DFT results

Compound	Symmetry	System	Method	Volume [Å³/atom]
rhombohedral In3Al4AsBi6	R3m, #160	uniaxially strained by +1.6% along [0001]	GAM	37.3
orthorhombic TiNbRh6Ga4	Cmmm, #65	-	PBEsol	13.9
thortveitite-type Sc2Ge2O7	-	P = 6 GPa	rigid-ion Morse (force field)	12.2
Fe2MnPd	Fm-3m	-	rVV10	13.3
tetragonal CoFe2Zn	P4mm, #99	-	MACE-MPA-0 (machine-learned potential)	12.1
tetragonal Mg2Hg3S5	I-4m2, #119	-	r2SCAN+rVV10	24.3
hexagonal Ag12Al5Ga	P-62m, #189	-	GAM	17.3
orthorhombic CS2	Pbcn, #60	-	HSE06+D3	30.3
tetragonal Au9AgIn2	I4/mmm, #139	ordered, space group I4/mmm, 67% unlike pairs	PBEsol	17.6
tetragonal Ru4CuGa5	P4/mmm, #123	-	HSE06	13.5
trigonal Zr3TaGe2	P-3m1, #164	-	r2SCAN	18.9
trigonal Nb2W2S5Se3	P3m1, #156	P = 3 GPa	rev-vdW-DF2	18.3
tetragonal AuLi4	I4/m, #87	-	SevenNet-l3i5 (machine-learned potential)	16.4
tetragonal Zr5Cu3	P4/mmm, #123	-	BEEF-vdW	19.2
Zn2SnSe4	I-4	-	MACE-MPA-0 (machine-learned potential)	26.8
tetragonal Sr5CaCd4	P4/mmm, #123	-	PET-OMat-S (machine-learned potential)	36.7